{"formula": "InGaAlAs3", "sg": "Cm", "case": "+1% uniaxial strain along [001]", "xc": "SevenNet-l3i5 (machine-learned potential)", "strain-induced change in total energy [meV/atom]": 0.424, "uniaxial stress (tension positive) [GPa]": 0.537}
{"formula": "MnFe2Si", "sg": "Fm-3m", "case": "ε_[111] = +1%, uniaxial", "xc": "PBE", "DOS near EF (about ±0.2 eV) [states/eV per atom]": 1.003, "mean carrier speed at the Fermi energy [10⁵ m/s]": 1.323, "spin polarisation in the vicinity of the Fermi level [%]": 98.41, "largest local magnetic moment (spin contribution) [μB]": 2.435}